RPBE//rev-vdW-DF2 gives the reaction AlCpCl2* → AlCl2* + (Cp)* on Al/Cu-terminated η2-CuAl(001) (axes b < c < a) (remark: this method puts whole depositions too far uphill) a reaction energy (each species adsorbed separately) of 0.18 eV.
r²SCAN+rVV10 predicts that EtSH adsorbed on bare WC(0001), ending in W (coverage 1.14 per nm², intact) (remark: at best metastable, as a reacted form is lower in r2SCAN+rVV10) has a shortest bond from adsorbate S to surface W of 2.42 Å, a largest change in S-H bond length on adsorption of 0.033 Å and a largest change in S-C bond length on adsorption of 0.018 Å.
DD-PBE0 on HSE06 geometries gives Zn at the Ga position neighboring Fe at the Ga position (ZnGa–FeGa) in gallium nitride (GaN) (charge -1, spin 5/2, about Cs symmetry, nucleus: Fe with 4 N at 1.92 to 1.98 Å, part of the defect and with the most spin) a net spin on the atom (in its Voronoi cell) of 4.054 electrons.
r²SCAN ΔSCF predicts that Ca on Zr's site next to Hf on Zr's site in monoclinic ZrO2 (space group P21/c) (charge -2, atom: Ca with 7 O at 2.21 to 2.41 Å, part of the defect) (remark: such values missed their lab check, which had only other elements) has a core-level Ca 2p binding-energy shift (relative to Ca on Zr's site at charge -2) of 0.02 eV, an initial-state part of the Ca 2p shift (relative to Ca on Zr's site at charge -2) of 0.02 eV and a final-state (screening) part of the Ca 2p shift (relative to Ca on Zr's site at charge -2) of 0.00 eV.
HSE06 on r²SCAN geometries predicts that an O atom (bonded to 4 In at 2.15 to 2.20 Å) in amorphous InGaO_x (In/Ga = 3/1) (defect-free, melt-quenched sample 8) (remark: such values missed their lab check; a learned potential made the glass) has a quadrupole coupling C_Q of ¹⁷O of 1.29 MHz.
PW6B95-D3(BJ)//ωB97X-D3(BJ) gives the gas-phase addition MoO2Cl2 + HF → MoO(OH)Cl2F (remark: not checked against measurements) a reaction enthalpy at 298 K of -9.9 kJ/mol.
r²SCAN+rVV10//rev-vdW-DF2 gives the surface reaction SiF$_3$CH$_3$* → CH$_3$* + SiF$_3$* on the Si termination of HfSi(210) indexed with b < c < a (remark: not checked against measurements) a reaction energy (each species adsorbed separately) of 0.28 eV.
DD-r²SCAN predicts that Sc on Hf's site next to Si on Hf's site in monoclinic HfO2 (space group P21/c) (in its lowest form at each charge) (remark: the supercell may bias an open shell's anisotropy; not checked against measurements) has a slope of the formation energy with tensile biaxial strain in the (001) plane (charge -2, Fermi level at the valence band top) of -69 meV/% and a slope of the formation energy with tensile strain under uniaxial stress along [100] (charge -2, Fermi level at the valence band top) of -141 meV/%.
LAK ΔSCF on r²SCAN geometries predicts that a Ga atom (with a share of the trapped electrons; neighbours O at 1.90, 1.99, 2.02 and 2.04 Å; nearest metal In at 2.85 Å; 1.82 Å from the defect) at an O vacancy (charge 0; the missing O was bonded to 1 In and 2 Ga; nearest metals In at 1.4 Å, Ga at 1.8 Å, Ga at 2.3 Å, In at 3.5 Å and In at 3.5 Å) in amorphous In-Ga-Zn-O (In:Ga:Zn = 3:1:1) (remark: not checked against measurements; a learned potential made the glass; it may ionize in a larger cell) has a core-level Ga 2p binding-energy shift (relative to its element's mean in the defect-free film) of -0.56 eV.
r²SCAN+rVV10 predicts that the band of the C-C stretch of CH3 bonded to C (mixed with the rock of CH2 bonded to C and Ru; the higher in wavenumber of 2 such; one mode per cell) at the reacting site after the step Ru(dmbd)(CO)3 → Ru(dmbd)(CO)2* + CO* (dmbd = 2,3-dimethylbutadiene) on clean (110) surface of molybdenum (1.1 nm² supercell) (remark: the product may have lower forms) has a mean length of the stretching bonds of 1.498 Å, a Cartesian force constant between the bond's two atoms (along the bond) of 20.4 eV/Å² and a share of the named motion in the band of 42 %.
LAK on r²SCAN geometries gives α-Ga2O3 (R-3c) with Ti on 3.12% of the Ga sites (1.3×10²¹ cm⁻³) (periodic array of neutral dopants, at the undoped r2SCAN lattice, site symmetry 1, no spin-orbit coupling) (remark: not checked against measurements; another form is close in energy, and other methods may prefer it) a mean energy of the second-lowest minority-spin Ti d level in the conduction band (above the valence band edge) of 6.51 eV, a bottom of the second-lowest minority-spin Ti d level in the conduction band (above the valence band edge) of 6.44 eV, a top of the second-lowest minority-spin Ti d level in the conduction band (above the valence band edge) of 6.56 eV, a filling of the second-lowest minority-spin Ti d level in the conduction band of 0.0 % and a share on Ti of the second-lowest minority-spin Ti d level in the conduction band of 75 %.
r²SCAN+rVV10//rev-vdW-DF2 gives the elementary step NiCl$_2$* + * → NiCl* + Cl* on Ni$_2$Al$_3$(10$\bar{1}$1) with Al termination (remark: the same calculation in rev-vdW-DF2 missed its lab check; it probably has a faster way to split) an activation barrier from the adsorbed reactant of 0.20 eV and an energy of the transition state relative to the gas-phase reactant of -5.16 eV.
r²SCAN on rescaled RPBE geometries gives the Cl interstitial ($\mathrm{Cl_{i}}$) in cubic iron (Fe) (space group Im$\bar{3}$m, no. 229) (FM, p_HCl = p_H$_2$ = 1 bar, compound phases excluded) (remark: not checked against measurements; the small cell strains the interstitial, raising its energy; this functional tends to overestimate metals' moments) a log10 of the solubility in Cl atoms per host atom (100 °C) of -68.9, a log10 of the solubility in Cl atoms per host atom (400 °C) of -40.4 and a log10 of the solubility in Cl atoms per host atom (800 °C) of -27.1.
DFT (r2SCAN) predicts that magnesium at the coincidence interface of iridium (111) with silicon-terminated 3C-SiC(111) (one solute atom per 0.77 nm², with SiC strained 1.9% and 1.9% to fit a 4:3 surface-cell match at 30° rotation) (remark: not checked against measurements; an idealized interface, with no sites tried inside the SiC; the conductor would break within itself first; includes a transfer of charge that parted faces wouldn't have) has a free-surface segregation energy from a substitutional site in bulk Ir (negative if bound) (solute on the SiC fracture surface) of -0.07 eV.
HSE06-D3(BJ)//r²SCAN+rVV10 predicts that the etch step (*Si)3SiI + I2(g) → (*Si)2SiI2 + *SiI (I2 breaking the Si-Si back bond) on Si(111), with one H on each top Si atom (1.15 nm² cell) (remark: not checked against measurements; a ligand bridges two atoms, which the equation doesn't show; other bonds change too) has a reaction energy (from the separated reactants to the product) of 1.88 eV.
r²SCAN+rVV10 gives wurtzite ZnO with 8.33% Na and 8.33% Sc on the cation sublattice (zero external stress, single Zn$_{40}$Na$_4$Sc$_4$O$_{48}$ SQS cell, concerted ferroelectric switching via layered hexagonal geometry) (remark: this method missed its lab check; real films switch at far lower fields) an intrinsic coercive field from the path's steepest slope (forward) of 9.6 MV/cm and an intrinsic coercive field from the path's steepest slope (backward) of 7.6 MV/cm.
LAK on r²SCAN geometries gives a Ga atom (bonded to 5 O; 2.40 Å from the defect) at interstitial H (charge +1; as a hydroxyl; nearest metals Ga at 2.4 Å, Zn at 2.5 Å, Ga at 2.6 Å, Ga at 3.0 Å and Ga at 3.1 Å) in amorphous GaZnO_x (Ga/Zn = 2/1) (remark: such values missed their lab check; a learned potential made the glass) a quadrupole coupling C_Q of ⁷¹Ga of -19.0 MHz.
r²SCAN+rVV10 predicts that the Ti-on-W substitutional defect in unsupported monolayer 2H-WSe$_2$ subjected to 2% equibiaxial compression (remark: such values missed their lab check) has a transition level above valence band (+1/0) of -0.20 eV, a transition level below conduction band (+1/0) of 1.97 eV, a transition level relative to the vacuum level (+1/0) of -5.47 eV, a transition level above valence band (0/-1) of 0.59 eV, a transition level below conduction band (0/-1) of 1.17 eV and a transition level relative to the vacuum level (0/-1) of -4.67 eV.
DFT (r2SCAN) predicts that a single Cl atom inserted into amorphous Ir$_{45}$Ta$_{55}$ (in one cell, at the highest saddle of the easiest endless path, with nearby atoms Ta 2.35, Ir 2.38, Ta 2.38, Ta 2.39, Ir 2.50, Ta 2.91 Å away) (remark: a learned potential made the glass; no mode is imaginary here, as the unstable one also moves the host) has a vibrational frequency of Cl in the fixed host (lowest of three modes) of 126 cm⁻¹, a vibrational frequency of Cl in the fixed host (middle of three modes) of 312 cm⁻¹ and a vibrational frequency of Cl in the fixed host (highest of three modes) of 392 cm⁻¹.
r²SCAN+rVV10 gives the etch step PF3(g) → F (on 1 Si) + PF2 (on 1 C) (PF3 breaking its P-F bond) on adsorbate-free 4H-SiC(11$\bar{2}$0) (surface unit cell of 1.07 nm²) (remark: not checked against measurements; no saddle was found; the barrier from the intact adsorbed state is unknown) an activation barrier (from the start of the path) of 0.00 eV.
DFT (r2SCAN) gives an O atom (bonded to 3 Ga; 3.38 Å from the defect) at an O vacancy holding one H (charge -1; as H on metal; the missing O was bonded to 3 Ga; nearest metals Ga at 1.7 Å, Ga at 1.7 Å, Ga at 2.0 Å, Ga at 3.3 Å and Ga at 3.3 Å) in amorphous Ga2O3 (remark: not checked against measurements; a learned potential made the glass; metals trap two of the electrons; without the cell's charged background, about 0.2 eV higher per unit of positive charge; with the core hole its sign may differ) an initial-state O 1s binding-energy shift (relative to its element's mean in the defect-free film) of -0.20 eV and an initial-state O 1s binding-energy shift (relative to the same atom without the defect) of -0.35 eV.
rev-vdW-DF2//r²SCAN+rVV10 predicts that the reaction Zr(PEt3)* + 4 F* → Zr vacancy + ZrF4(PEt3)(g) at a top Zr atom (originally bonded to 6 F) on β-ZrF4(100) (1.54 nm² cell) (remark: not checked against measurements) has a desorption energy of the etch product of 3.30 eV.
LAK on r²SCAN geometries gives a Zn atom (bonded to 3 O; 3.62 Å from the defect) at an O vacancy holding one H (charge +1; as H on metal; the missing O was bonded to 2 Ga and 1 Zn; nearest metals Ga at 1.7 Å, Zn at 2.1 Å, Ga at 2.4 Å, Zn at 3.5 Å and Zn at 3.6 Å) in amorphous In-Ga-Zn-O (In:Ga:Zn = 1:1:2) (remark: such values missed their lab check; a learned potential made the glass) a quadrupole coupling C_Q of ⁶⁷Zn of 54.5 MHz.
DFT (r2SCAN) predicts that Zr on Al's site next to interstitial N in wurtzite AlN (space group P63mc) (charge 0, Cs symmetry, atom: the defect's N, with 1 N, 2 Al and 1 Zr as neighbours) has a single-atom (Einstein) wavenumber (stiffest axis, with all other atoms held) of 913 cm-1, a single-atom (Einstein) wavenumber (middle axis, with all other atoms held) of 558 cm-1 and a single-atom (Einstein) wavenumber (softest axis, with all other atoms held) of 526 cm-1.
LAK on r²SCAN geometries gives a Zn atom (bonded to 4 O; 3.81 Å from the defect) at an O vacancy holding one H (charge -1; as H on metal; the missing O was bonded to 1 Ga and 2 Zn; nearest metals Zn at 1.5 Å, Zn at 2.1 Å, Ga at 2.7 Å, Ga at 2.9 Å and Ga at 3.4 Å) in amorphous GaZnO_x (Ga/Zn = 1/1) (remark: such values missed their lab check; a learned potential made the glass; metals trap two of the electrons) a quadrupole coupling C_Q of ⁶⁷Zn of 34.6 MHz.
ωB97M-V/SMD//B3LYP-D4 with 12 explicit outer waters gives aqueous [Ni(C5H7O2)2(H2O)2] (octahedral, triplet, ligand bound by 4 carbonyl O; ligand, in any protonation state: acetylacetonate) a total intrinsic atomic orbital charge on the outer waters of -0.15 e.
r²SCAN ΔSCF on HSE06 geometries gives a Si atom (bonded to 4 O at 1.61 to 1.66 Å; bonded to the added O; 1.7 Å into the amorphous SiO2 from the interface) at interstitial O (charge -2; 0.4 Å into the amorphous SiO2 from the interface) in a stack of Al$_2$O$_3$ on SiO$_2$ (both amorphous) (remark: atoms' shifts narrowly missed their lab check; one small model of the interface; includes a wider rearrangement of the stack; atoms move off their sites; a lower structure may be missing; the frozen core made Si's shifts 12% too large in test molecules) a core-level Si 2p binding-energy shift (relative to the mean line inside the amorphous SiO2 without the defect) of -1.54 eV.
binary-encounter-Bethe (BEB) theory on G0W0 levels//ωB97X-D3(BJ) predicts that gaseous FeH2(CO)4 (name: tetracarbonyldihydridoiron) (remark: not checked against measurements) has a total electron-impact ionization cross section at 10 eV of 0.0779 Å², a total electron-impact ionization cross section at 12 eV of 0.509 Å², a total electron-impact ionization cross section at 15 eV of 1.36 Å², a total electron-impact ionization cross section at 20 eV of 3.93 Å², a total electron-impact ionization cross section at 30 eV of 8.96 Å² and a total electron-impact ionization cross section at 50 eV of 13.9 Å².
DFT (r2SCAN) predicts that Mo at the Ti position (MoTi) in antiferrodistortive strontium titanate (charge +2, atom: O with 1 Mo at 1.90 Å, 1 Ti at 2.08 Å and 4 Sr at 2.71 to 2.92 Å, 1.9 Å from the defect) has a Bader charge of O (ground state) of -1.23 e and a change in the Bader charge of O (from the perfect crystal) of 0.08 e.
DFT (r2SCAN) predicts that Ge on Ta's site in amorphous Ru37Ta37N26 (mean over sites) (remark: a learned potential made the glass) has a Bader charge of Ge of 0.29 e, a Bader volume of Ge of 14.6 Å³, a magnetic moment of Ge of 0 μB and a distance from Ge to its nearest atom of 2.20 Å.
ωB97X-D3(BJ) gives the homogeneous gas-phase protolytic reaction between Ti(CH$_3$O)F$_3$ and CH$_3$OH producing Ti(CH$_3$O)$_2$F$_2$ and HF an activation entropy at 298 K and 1 bar (from separated reactants, singlet path) of -160.2 J/(mol K) and a zero-point contribution to the activation enthalpy (from separated reactants, singlet path) of -4.4 kJ/mol.
r²SCAN with HSE06 band edges predicts that the Mn interstitial ($\mathrm{Mn_{i}}$) in cubic zinc sulfide (remark: a lower state may be missing; less sure for a partly filled d or f shell; the host's gap may be too narrow) has a transition level above valence band (+2/+1) of 2.12 eV, a transition level below conduction band (+2/+1) of 1.26 eV, a transition level above valence band (+1/0) of 3.07 eV and a transition level below conduction band (+1/0) of 0.31 eV.